## NbSi3C4 (space group P3m1)
PW91 results
density of states N(E) averaged over approximately EF ± 0.4 eV: 0.252 states/eV per atom

## V2CP MAX phase (space group P6_3/mmc)
DFT (PBEsol) results
density of states N(E) averaged over approximately EF ± 0.4 eV: 0.457 states/eV per atom

## V2AlO4 (vanadium aluminum oxide) (space group I4_1/amd), Al(V) (q = 0) center, periodic cell with 28 atoms
r2SCAN meta-GGA results
remark: doubtful
density of states N(E) averaged over approximately EF ± 0.4 eV: 0.198 states/eV per atom
near-EF spin polarization: -32.76 %

## Ti2HfCN2 (space group I4/mmm), titanium-site vanadium, 1 out of 10
PW91 results
density of states N(E) averaged over approximately EF ± 0.4 eV: 0.367 states/eV per atom
near-EF spin polarization: 2.57 %
net magnetic moment of the simulation cell (spin only): 1.028 Bohr magnetons
maximum site-projected spin moment: 1.110 Bohr magnetons

## La3Sn4 intermetallic (space group P2_1/m), Ge(Sn) center (next to 7 La and 2 Sn), 1 out of 16
DFT-LDA results
density of states N(E) averaged over approximately EF ± 0.4 eV: 0.530 states/eV per atom

## Zn2Al5 (space group C2/m), neutral Zn interstitial, 35-atom cell
rSCAN results
density of states N(E) averaged over approximately EF ± 0.4 eV: 0.340 states/eV per atom

## WIrO4 (tungsten iridium oxide) (space group I4_1md), V(Ir) (q = 0) center, periodic cell with 24 atoms
r²SCAN+SOC results
density of states N(E) averaged over approximately EF ± 0.4 eV: 0.228 states/eV per atom

## Sn4SiGe5 (space group Imm2)
PBE+D3(BJ) results
density of states N(E) averaged over approximately EF ± 0.4 eV: 0.104 states/eV per atom